Relaxed structures from a DFT study of interstitial H next to interstitial O in In2O3 (Ia-3)

They can include metastable forms and reference structures, such as a clean host or a free molecule. Learned potentials proposed many of the starting structures, and made any amorphous part.

A periodic cell (HIn64O97, charge +2, net moment 1 μB), relaxed in HSE06:
162
Lattice="0 -10.157 -10.157 0 -10.157 10.157 -10.157 0 10.157" pbc="T T T"
In -2.197 -10.157 -7.633
In -0.014 -7.629 -7.266
O -0.966 -11.591 -6.417
O -1.426 -8.812 -6.058
In -2.586 -12.337 -5.105
In -5.079 -10.147 -5.064
In -0.003 -5.077 -5.072
O -1.52 -13.973 -4.099
O -3.644 -8.818 -4.1
O -4.105 -11.573 -3.724
O -1.363 -11.134 -3.721
O -0.972 -6.51 -3.745
In -0.062 -12.762 -3.229
In -2.283 -15.335 -2.587
In -2.872 -10.156 -2.53
In -2.192 -5.078 -2.543
In -5.084 -12.696 -2.206
In -0.008 -7.619 -2.206
O -3.656 -14.258 -1.411
O -6.427 -11.137 -1.426
O -1.321 -9.2 -1.391
O -4.108 -8.744 -1.35
O -0.863 -13.593 -1.289
O -0.967 -3.663 -1.341
O -1.431 -16.513 -0.996
O -3.672 -11.499 -0.965
O -1.421 -6.432 -0.98
H -0.348 -13.021 -0.714
In -7.618 -12.361 -0.006
In -5.096 -10.157 -0.006
In -2.565 -7.958 -0.021
In -5.044 -5.113 -0.01
In -0.004 -5.087 -0.004
In -2.545 -2.881 -0.005
In -2.648 -12.998 0.086
O -3.645 -16.572 0.961
O -1.371 -11.495 0.958
O -6.501 -8.825 0.964
O -3.655 -6.434 0.967
O -1.431 -1.339 0.963
O -0.974 -18.884 1.331
O -6.051 -11.59 1.343
O -4.115 -3.662 1.346
O -1.357 -14.258 1.37
O -4.137 -13.832 1.364
O -8.82 -11.134 1.416
O -3.735 -9.202 1.412
O -1.019 -8.678 1.392
O -6.421 -6.06 1.417
O -1.345 -4.112 1.417
In -5.08 -7.63 2.183
In -0.004 -2.544 2.184
In -2.89 -15.244 2.55
In -7.278 -10.169 2.527
In -2.884 -5.083 2.525
In -2.216 -10.158 2.561
In -5.1 -12.705 2.896
In -5.041 -2.548 2.928
O -1.34 -16.198 3.645
O -1.355 -6.068 3.647
O -6.425 -4.099 3.649
O -4.107 -16.659 3.735
O -6.428 -14.279 3.662
O -9.206 -13.822 3.738
O -0.977 -11.583 3.726
O -3.737 -11.15 3.651
O -8.809 -9.187 3.653
O -6.046 -8.748 3.718
O -4.114 -6.502 3.717
O -3.732 -0.953 3.663
O -3.668 -13.898 4.111
O -6.509 -11.503 4.112
O -1.416 -8.831 4.109
O -8.748 -6.424 4.106
O -3.653 -3.748 4.112
In -7.603 -7.945 5.035
In -2.561 -7.308 5.041
In -0.007 -5.148 5.037
In -2.544 -17.429 5.078
In -5.082 -15.245 5.087
In -7.603 -13.059 5.058
In -2.543 -12.367 5.088
In -5.057 -10.165 5.05
In -0.001 -10.168 5.083
In -10.155 -10.132 5.052
In -5.104 -5.091 5.054
In -7.619 -2.879 5.088
O -3.652 -8.83 6.037
O -6.514 -6.423 6.037
O -6.509 -16.577 6.053
O -1.419 -13.897 6.05
O -8.712 -11.49 6.08
O -8.842 -14.32 6.431
O -6.081 -13.82 6.443
O -4.122 -11.584 6.419
O -9.163 -8.729 6.412
O -0.999 -6.53 6.41
O -6.039 -3.667 6.416
O -6.421 -19.343 6.503
O -3.738 -16.208 6.5
O -1.35 -11.135 6.5
O -6.375 -9.163 6.456
O -3.779 -6.083 6.46
O -8.811 -4.109 6.504
In -5.078 -17.777 7.268
In 0 -12.7 7.28
In -5.078 -7.618 7.257
In -7.282 -15.24 7.622
In -2.881 -10.157 7.61
In -7.867 -10.053 7.553
In -7.276 -5.083 7.611
In -10.148 -17.78 7.943
In -5.081 -12.698 7.96
O -8.831 -16.184 8.747
O -3.723 -14.26 8.73
O -8.781 -12.404 8.749
O -9.603 -11.377 8.662
O -1.35 -9.154 8.732
O -8.808 -6.078 8.732
O -6.057 -16.665 8.805
O -6.51 -11.132 8.779
O -4.106 -8.723 8.798
O -6.041 -6.502 8.8
O -9.188 -1.416 8.814
O -8.741 -18.96 9.172
O -6.442 -13.917 9.219
O -3.691 -11.491 9.181
O -8.711 -8.856 9.176
O -6.469 -3.742 9.18
In -7.6 -17.446 10.147
In -5.072 -10.116 10.14
In -5.075 -5.095 10.148
In -10.155 -15.342 10.237
In 0 -10.154 10.151
In -2.539 -7.957 10.153
In -7.605 -7.265 10.154
In -10.135 -9.99 10.328
In -7.371 -12.477 10.416
O -6.502 -8.81 11.127
O -8.732 -3.746 11.12
O -8.743 -13.928 11.161
O -9.167 -16.705 11.517
O -8.754 -11.154 11.517
O -9.183 -6.519 11.49
O -5.94 -11.523 11.572
O -3.734 -9.172 11.571
O -6.414 -6.051 11.572
In -10.152 -12.705 12.375
In -5.073 -7.613 12.354
In -7.95 -15.27 12.725
In -7.25 -10.134 12.722
In -7.96 -5.081 12.68
In -10.145 -7.612 13.06
O -8.82 -9.206 13.797
O -9.182 -13.818 13.898
O -6.044 -8.727 13.9
O -8.724 -6.44 14.247
O -6.493 -11.501 14.275
In -7.611 -7.968 15.24
O -8.741 -11.502 16.208
O -9.183 -8.734 16.564
In -7.963 -10.162 17.772

A periodic cell (HIn64O97, charge +1), relaxed in HSE06:
162
Lattice="0 -10.157 -10.157 0 -10.157 10.157 -10.157 0 10.157" pbc="T T T"
In -2.235 -10.147 -7.591
In -0.006 -7.603 -7.257
O -0.988 -11.572 -6.412
O -1.431 -8.817 -6.039
In -2.547 -12.354 -5.074
In -0.018 -10.161 -5.067
O -1.429 -13.892 -4.107
O -3.677 -8.816 -4.11
O -0.998 -6.515 -3.754
O -4.131 -11.569 -3.743
O -1.367 -11.131 -3.65
In -0.01 -12.7 -2.879
In -2.195 -15.233 -2.547
In -2.901 -10.148 -2.543
In -2.206 -5.102 -2.541
In -0.003 -17.751 -2.197
In -5.068 -12.685 -2.23
In -0.04 -7.65 -2.208
O -3.738 -14.277 -1.425
O -1.366 -9.195 -1.416
O -0.918 -3.661 -1.382
O -0.989 -13.81 -1.341
O -6.572 -11.126 -1.349
O -4.125 -8.733 -1.348
O -1.436 -16.578 -0.976
O -3.718 -11.497 -0.98
O -1.432 -6.415 -0.972
In -0.015 -15.232 0
In -2.562 -13.038 -0.002
In -0.007 -10.165 -0.003
In -5.092 -10.123 0
In -2.541 -7.951 0.002
In -2.513 -2.861 -0.018
In -0.02 -20.158 0.151
In -7.595 -12.263 0.192
O -3.641 -16.607 0.995
O -1.446 -11.497 0.961
O -6.504 -8.79 0.977
O -3.66 -6.41 0.963
O -1.414 -1.308 0.997
O -4.121 -13.829 1.34
O -0.967 -8.731 1.338
O -4.091 -3.639 1.334
O -1.04 -18.821 1.386
O -1.359 -14.264 1.42
O -6.015 -11.511 1.409
O -8.824 -11.063 1.41
O -3.736 -9.17 1.417
O -6.419 -6.029 1.418
O -1.337 -4.098 1.382
In -0.012 -12.697 2.178
In -5.074 -7.596 2.193
In -0.041 -2.547 2.226
In -2.899 -15.225 2.545
In -2.2 -10.148 2.534
In -2.873 -5.069 2.519
In -7.247 -10.113 2.577
In -5.072 -12.702 2.901
In -0.003 -7.607 2.868
In -5.08 -2.54 2.871
O -1.374 -16.223 3.635
O -8.831 -9.198 3.647
O -1.339 -6.038 3.643
O -4.128 -16.655 3.734
O -6.431 -14.259 3.655
O -0.976 -11.579 3.731
O -3.738 -11.119 3.658
O -6.039 -8.723 3.741
O -4.093 -6.491 3.725
O -6.417 -4.111 3.659
O -3.752 -0.972 3.667
O -9.198 -13.807 3.756
O -3.67 -13.89 4.109
O -6.505 -11.496 4.124
O -1.418 -8.81 4.101
O -8.742 -6.436 4.094
O -3.65 -3.728 4.095
In -0.048 -15.264 5.005
In -2.567 -17.439 5.076
In -5.094 -15.235 5.08
In -7.628 -13.036 5.087
In -2.556 -12.339 5.067
In -5.081 -10.158 5.085
In 0 -10.166 5.061
In -7.635 -7.992 5.063
In -2.533 -7.272 5.066
In -5.051 -5.071 5.066
In -0.002 -5.075 5.078
In -7.607 -2.901 5.056
O -6.517 -16.579 6.048
O -1.467 -13.92 6.005
O -3.655 -8.814 6.045
O -6.476 -6.467 5.972
O -8.753 -11.499 6.052
O -6.053 -13.812 6.421
O -4.109 -11.577 6.422
O -9.195 -8.743 6.414
O -0.969 -6.498 6.413
O -8.852 -4.186 6.366
O -6.42 -19.338 6.495
O -3.755 -16.206 6.498
O -8.82 -14.264 6.506
O -1.339 -11.127 6.497
O -6.429 -9.19 6.501
O -3.732 -6.055 6.492
O -6.05 -3.705 6.451
In -0.003 -12.825 7.142
In -5.088 -17.762 7.272
In -5.075 -7.621 7.253
In -7.374 -5.239 7.45
In -7.278 -15.226 7.62
In -7.968 -10.166 7.619
In -2.905 -10.152 7.61
In -5.076 -12.697 7.96
H -0.198 -10.743 8.131
O -9.659 -1.104 8.588
O -8.822 -16.196 8.734
O -3.709 -14.247 8.733
O -6.422 -11.133 8.731
O -1.352 -9.176 8.734
O -8.855 -6.135 8.69
O -6.05 -16.643 8.812
O -9.192 -11.588 8.812
O -4.132 -8.723 8.811
O -6.077 -6.45 8.768
O -7.557 -3.61 8.784
O -8.745 -18.947 9.211
O -6.489 -13.888 9.184
O -3.65 -11.488 9.183
O -8.744 -8.841 9.184
O -6.253 -3.561 9.457
In -7.625 -12.357 10.149
In -2.57 -7.961 10.137
In -7.634 -7.286 10.141
In -10.117 -5.06 10.122
In -7.613 -17.401 10.158
In -5.068 -15.218 10.152
In -5.094 -10.165 10.156
In -5.002 -5.18 10.155
O -8.744 -13.896 11.107
O -6.513 -8.815 11.121
O -8.742 -3.672 11.203
O -9.195 -16.659 11.498
O -6.063 -11.582 11.498
O -9.181 -6.47 11.482
O -8.827 -11.134 11.575
O -3.757 -9.195 11.572
O -6.421 -6.062 11.555
In -5.097 -7.632 12.361
In -7.965 -15.229 12.683
In -7.289 -10.166 12.689
In -7.958 -5.076 12.699
O -8.819 -9.187 13.815
O -9.195 -13.818 13.855
O -6.066 -8.742 13.89
O -8.74 -6.422 14.249
O -6.507 -11.504 14.261
In -5.093 -10.153 15.223
In -7.626 -7.953 15.222
O -8.728 -11.542 16.224
O -9.196 -8.743 16.58
In -7.956 -10.108 17.748

A periodic cell (HIn64O97, net moment 1 μB), relaxed in HSE06:
162
Lattice="0 -10.157 -10.157 0 -10.157 10.157 -10.157 0 10.157" pbc="T T T"
In -2.203 -10.159 -7.637
In -0.013 -7.631 -7.259
O -0.972 -11.585 -6.436
O -1.436 -8.812 -6.062
In -2.58 -12.337 -5.111
In -0.001 -10.13 -5.114
In 0 -5.073 -5.066
O -1.482 -13.939 -4.115
O -3.656 -8.814 -4.106
O -4.111 -11.572 -3.731
O -1.376 -11.117 -3.744
O -0.974 -6.502 -3.738
In -0.025 -12.712 -3.207
In -2.235 -15.289 -2.567
In -2.873 -10.15 -2.54
In -2.194 -5.073 -2.54
In -5.07 -12.694 -2.198
In -0.002 -7.606 -2.197
O -3.669 -14.255 -1.413
O -6.42 -11.131 -1.426
O -1.35 -9.163 -1.412
O -0.948 -13.695 -1.28
O -4.117 -8.737 -1.347
O -0.97 -3.649 -1.339
O -1.43 -16.539 -0.979
H -0.085 -13.236 -1.026
O -3.656 -11.493 -0.969
O -1.422 -6.412 -0.972
In -5.063 -15.242 -0.006
In -7.612 -12.353 -0.006
In -5.084 -10.156 -0.004
In -2.559 -7.952 -0.017
In -5.047 -5.112 -0.005
In -0.002 -5.074 -0.005
In -2.547 -2.879 -0.004
In -0.008 -15.348 0.111
In -2.585 -12.998 0.064
In -0.005 -10.046 0.103
O -3.646 -16.574 0.971
O -1.399 -11.487 0.996
O -6.498 -8.827 0.971
O -3.65 -6.43 0.974
O -1.428 -1.337 0.955
O -0.978 -18.886 1.333
O -6.045 -11.587 1.339
O -4.11 -3.663 1.347
O -1.343 -14.266 1.416
O -4.111 -13.82 1.354
O -8.815 -11.126 1.417
O -3.736 -9.194 1.42
O -1.005 -8.694 1.372
O -6.411 -6.066 1.429
O -1.344 -4.106 1.42
In -5.077 -7.631 2.198
In -0.001 -2.539 2.18
In -7.273 -10.165 2.532
In -2.881 -5.08 2.532
In -2.888 -15.241 2.555
In -2.209 -10.155 2.561
In -5.081 -12.698 2.887
In -5.062 -2.551 2.909
O -8.81 -9.183 3.65
O -1.351 -6.067 3.649
O -4.111 -16.659 3.739
O -1.34 -16.202 3.656
O -6.418 -14.277 3.65
O -9.198 -13.824 3.721
O -0.967 -11.583 3.74
O -3.734 -11.138 3.662
O -6.05 -8.744 3.736
O -4.108 -6.503 3.731
O -6.416 -4.108 3.667
O -3.743 -0.96 3.652
O -3.663 -13.896 4.115
O -6.493 -11.505 4.098
O -1.417 -8.823 4.113
O -8.745 -6.426 4.123
O -3.655 -3.746 4.11
In -7.597 -13.061 5.044
In -0.002 -5.132 5.037
In -5.084 -20.308 5.084
In -2.544 -17.428 5.083
In -5.083 -15.241 5.089
In -2.539 -12.36 5.088
In -5.075 -10.166 5.073
In 0 -10.164 5.084
In -7.612 -7.959 5.068
In -2.554 -7.297 5.062
In -5.088 -5.089 5.074
In -7.616 -2.879 5.093
O -8.707 -11.493 6
O -3.661 -8.825 6.046
O -6.507 -6.425 6.048
O -6.512 -16.574 6.056
O -1.42 -13.892 6.055
O -8.829 -14.318 6.42
O -6.072 -13.815 6.434
O -4.118 -11.584 6.426
O -9.183 -8.732 6.416
O -0.986 -6.514 6.418
O -6.037 -3.662 6.424
O -6.424 -19.342 6.499
O -3.74 -16.206 6.503
O -1.347 -11.129 6.506
O -6.408 -9.184 6.492
O -3.756 -6.07 6.486
O -8.809 -4.102 6.513
In -5.084 -17.775 7.27
In -5.084 -7.622 7.268
In -7.291 -15.227 7.627
In -2.884 -10.159 7.617
In -7.938 -10.106 7.599
In -7.269 -5.075 7.62
In -10.148 -17.772 7.953
In -5.089 -12.696 7.964
O -9.591 -11.261 8.574
O -3.723 -14.261 8.732
O -1.347 -9.162 8.731
O -8.809 -6.044 8.733
O -6.06 -16.668 8.809
O -8.834 -16.18 8.762
O -8.969 -12.544 8.836
O -6.496 -11.137 8.776
O -4.11 -8.729 8.806
O -6.038 -6.495 8.81
O -9.183 -1.413 8.816
O -8.735 -18.96 9.175
O -6.437 -13.933 9.211
O -3.688 -11.493 9.185
O -8.73 -8.795 9.198
O -6.467 -3.735 9.187
In -5.091 -10.133 10.142
In -10.155 -20.307 10.152
In -7.597 -17.444 10.155
In -2.545 -7.962 10.154
In -7.61 -7.257 10.157
In -7.453 -12.466 10.323
O -6.504 -8.811 11.132
O -8.73 -3.735 11.115
O -8.723 -13.964 11.203
O -9.16 -16.725 11.528
O -5.987 -11.555 11.545
O -8.78 -11.155 11.517
O -9.186 -6.5 11.495
O -3.742 -9.179 11.571
O -6.411 -6.047 11.572
In -10.141 -12.705 12.373
In -5.078 -7.616 12.355
In -7.94 -15.274 12.74
In -7.267 -10.148 12.703
In -7.959 -5.078 12.678
In -10.148 -7.617 13.045
O -8.821 -9.204 13.798
O -9.181 -13.812 13.919
O -6.051 -8.732 13.895
O -8.725 -6.44 14.243
O -6.501 -11.502 14.269
In -7.614 -7.965 15.236
O -8.736 -11.495 16.213
O -9.185 -8.729 16.568
In -10.155 -12.694 17.439
In -7.959 -10.157 17.774

A periodic cell (HIn64O97, charge -1), relaxed in HSE06:
162
Lattice="0 -10.157 -10.157 0 -10.157 10.157 -10.157 0 10.157" pbc="T T T"
In -2.219 -10.156 -7.6
O -0.971 -11.577 -6.414
O -1.424 -8.823 -6.047
In -2.538 -12.358 -5.071
O -1.415 -13.886 -4.103
O -3.669 -8.823 -4.108
O -1.001 -6.515 -3.757
O -4.106 -11.579 -3.724
O -1.348 -11.127 -3.655
In -2.163 -15.235 -2.548
In -2.886 -10.153 -2.534
In -2.229 -5.091 -2.528
In -0.001 -17.762 -2.191
In -5.035 -12.713 -2.176
In -0.011 -7.615 -2.203
O -3.632 -14.275 -1.411
O -6.542 -11.146 -1.398
O -1.353 -9.185 -1.425
O -1.138 -3.645 -1.368
O -0.928 -13.801 -1.339
O -4.121 -8.74 -1.345
O -1.414 -16.562 -0.966
O -3.679 -11.491 -0.964
O -1.401 -6.403 -0.982
In -4.982 -15.295 0.028
In -2.521 -13.044 0
In -7.553 -12.515 0.022
In -5.106 -10.159 -0.006
In 0 -10.152 -0.007
In -2.524 -7.934 -0.01
In -2.551 -2.857 0.004
In -0.025 -20.208 0.104
O -3.617 -16.593 1.011
O -1.424 -11.494 0.957
O -6.498 -8.81 0.967
O -3.655 -6.412 0.966
O -1.429 -1.309 1.005
O -8.797 -11.155 1.293
O -0.972 -8.737 1.334
O -4.096 -3.651 1.347
O -1.017 -18.843 1.366
O -1.325 -14.269 1.421
O -4.053 -13.815 1.389
O -6.028 -11.578 1.361
O -3.734 -9.178 1.408
O -6.416 -6.048 1.414
O -1.308 -4.079 1.395
In -0.001 -12.692 2.171
In -5.069 -7.615 2.195
In -7.274 -10.177 2.509
In -2.201 -10.149 2.535
In -2.854 -5.065 2.521
In -2.868 -15.216 2.565
In -5.061 -12.698 2.9
In -10.144 -7.628 2.879
In -0.001 -7.599 2.852
In -5.075 -2.548 2.885
O -1.351 -16.235 3.632
O -8.821 -9.23 3.622
O -6.411 -4.118 3.646
O -4.103 -16.657 3.75
O -6.404 -14.271 3.68
O -0.973 -11.575 3.716
O -3.732 -11.121 3.667
O -6.061 -8.74 3.719
O -4.102 -6.486 3.722
O -1.337 -6.035 3.654
O -3.742 -0.974 3.671
O -9.197 -13.8 3.813
O -8.731 -6.464 4.048
O -3.641 -13.886 4.149
O -6.508 -11.506 4.101
O -1.419 -8.795 4.088
O -3.658 -3.735 4.114
In -0.025 -15.276 5.005
In -7.617 -2.919 5.042
In -2.547 -17.447 5.082
In -10.155 -15.231 5.089
In -5.074 -15.233 5.092
In -7.617 -13.041 5.09
In -2.521 -12.332 5.108
In -10.154 -10.16 5.08
In -0.006 -10.175 5.065
In -5.095 -10.149 5.07
In -7.611 -7.947 5.078
In -2.548 -7.267 5.068
In -5.095 -5.082 5.102
In -5.088 -0.017 5.088
O -6.506 -16.588 6.048
O -1.387 -13.894 6.038
O -3.699 -8.784 6.036
O -6.495 -6.418 6.044
O -8.734 -11.497 6.056
O -8.757 -4.28 6.251
O -6.055 -13.817 6.428
O -4.14 -11.57 6.423
O -9.196 -8.731 6.403
O -0.961 -6.503 6.414
O -6.423 -19.349 6.5
O -3.751 -16.217 6.506
O -8.811 -14.267 6.524
O -1.396 -11.04 6.458
O -6.438 -9.19 6.493
O -3.72 -6.037 6.495
O -6.055 -3.642 6.463
In -5.086 -17.777 7.275
In -10.146 -12.692 7.275
In -5.126 -7.57 7.268
In -10.014 -2.773 7.283
In -7.271 -15.234 7.622
In -7.968 -10.148 7.617
In -2.944 -10.12 7.598
In -7.352 -4.9 7.758
H -0.336 -10.663 7.919
In -5.09 -12.693 7.966
O -8.81 -16.208 8.724
O -3.799 -14.267 8.726
O -6.429 -11.128 8.736
O -1.405 -9.115 8.73
O -8.807 -6.148 8.712
O -8.654 -3.405 8.731
O -6.051 -16.658 8.811
O -9.187 -11.572 8.811
O -4.161 -8.71 8.811
O -6.065 -6.461 8.83
O -8.739 -18.947 9.206
O -6.516 -13.892 9.189
O -3.67 -11.478 9.188
O -8.733 -8.841 9.187
O -6.184 -3.716 9.333
In -10 -4.9 10.026
In -10.146 -15.231 10.149
In -7.623 -12.347 10.148
In -2.57 -7.945 10.136
In -7.61 -17.422 10.152
In -5.082 -15.228 10.156
In -5.095 -10.154 10.158
In -7.619 -7.282 10.161
O -8.724 -13.895 11.098
O -6.509 -8.828 11.139
O -8.666 -3.75 11.348
O -9.185 -16.665 11.479
O -6.05 -11.588 11.503
O -9.167 -6.485 11.483
O -8.815 -11.128 11.573
O -3.748 -9.187 11.579
O -6.386 -6.084 11.613
In -5.078 -7.631 12.375
In -10.151 -2.552 12.382
In -7.961 -15.236 12.672
In -7.278 -10.167 12.697
In -7.933 -5.128 12.749
O -9.195 -13.828 13.815
O -8.815 -9.19 13.814
O -6.05 -8.749 13.905
O -6.5 -11.51 14.261
O -8.743 -6.436 14.281
In -7.623 -7.971 15.234
O -8.736 -11.556 16.203
O -9.191 -8.743 16.577
In -7.974 -10.145 17.748
O -9.81 -11.109 18.612
